Calculated properties

GGA-PBEsol run on MoGaO3(1 1 0) (space group C2/c, no. 15), thickness t = 13.4 Å (remark: not the ground state) finished: total magnetic moment per atom = 0.40 μB per atom
HISS run on Ga4BAs3Sb2 (space group R3m, no. 160) finished: m_e* = 0.10 mₑ
MACE-MPA-0 (machine-learned potential) run on L10 NbIr, beryllium incorporated on the iridium sublattice (BeIr), on 1 of 16 sublattice sites finished: substitution energy E_sub = 1.22 eV
HISS run on InB2NSb2 (space group Cm, no. 8) (remark: doubtful: the average over energy may be far from the value at the Fermi level itself, and can even change the other way) finished: D(E) averaged from about 0.4 eV below to about 0.4 eV above E_F = 0.044 states/eV per atom
LDA run on Nb2Cu (space group I4/mcm, no. 140) finished: D(E) averaged from about 0.2 eV below to about 0.2 eV above E_F = 0.909 states/eV per atom
GGA-PBEsol run on Ba2Pd3AgSb4 (space group P-4m2, no. 115), neutral silver self-interstitial (Ag(i)), supercell size: 30 atoms, reference: pure elements finished: E_form = 1.41 eV
optB88-vdW run on L21 NbRu2Al finished: D(E) averaged from about 0.4 eV below to about 0.4 eV above E_F = 0.118 states/eV per atom
TM run on NaLiPo (space group P4/nmm, no. 129), zinc incorporated on the lithium sublattice (ZnLi), on 1 of 8 sublattice sites (remark: doubtful: it includes the strain energy of another functional's geometry) finished: substitution energy E_sub = 2.25 eV
rVV10 run on PoBiBr (space group P3m1, no. 156), free-standing 2D crystal, 1 ML finished: m_e* = 0.12 mₑ
HSE06 run on Cd4STe3 (space group Amm2, no. 38), arsenic incorporated on the tellurium sublattice (AsTe) (site 2 of 2), on 1 of 12 sublattice sites finished: calculated maximum bandgap in the neighbourhood of the Fermi energy = 0.921 eV
HSE06+D3(BJ) run on 1T-NbS2 (space group P-3m1) finished: cell volume per atom = 17.7 Å³/atom
HSE06 run on Sr2MgS2Br2 (space group I4/mmm, no. 139) finished: calculated band-gap energy = 3.52 eV
HSE06 run on InGa4PAs4 (space group R3m), (11-20) surface, 8.1 Å film finished: mean nearest-neighbour (NN) spacing = 2.430 Å, film thickness measured between the outermost atomic centers = 7.148 Å, minimum distance between any two atoms = 2.327 Å
HSE06 run on anhydrous magnesium oxalate (MgC2O4) (space group P21/c, no. 14) finished: unit-cell edge length a = 5.376 Å, unit-cell parameter b = 5.106 Å, length of lattice vector c = 6.069 Å
HSE06 run on La3Pd3Ge(0 1 0) (space group Imm2, no. 44), thickness t = 4.3 Å finished: D(E) averaged from about 0.2 eV below to about 0.2 eV above E_F = 0.642 states/eV per atom
GGA-PBEsol run on GeSiC(1 1 0) (space group I41md, no. 109), thickness t = 7.1 Å finished: E_vac − E_VBM = 5.19 eV